First-principles data

According to r²SCAN, L12 ScGa3 (Pm-3m) has a Bader partial charge averaged over Sc sites of 1.40 e and a Bader partial charge averaged over Ga sites of -0.47 e. According to r²SCAN+rVV10, monoclinic La₆ZnSe₅ (C2/m) has a Bader partial charge averaged over La sites of 1.52 e, a Bader partial charge averaged over Zn sites of -1.70 e and a Bader partial charge averaged over Se sites of -1.48 e. At the r²SCAN level, tetragonal SrCaPd₅Ge₂ (P4/mmm) shows a Bader partial charge averaged over Sr sites of 1.30 e, a Bader partial charge averaged over Ca sites of 1.47 e, a Bader partial charge averaged over Pd sites of -0.56 e and a Bader partial charge averaged over Ge sites of 0.02 e. At the r²SCAN level, monoclinic Tl₂BaRuF₈ (P2/m) shows a Bader partial charge averaged over Tl sites of 0.89 e, a Bader partial charge averaged over Ba sites of 1.74 e, a Bader partial charge averaged over Ru sites of 2.19 e and a Bader partial charge averaged over F sites of -0.71 e.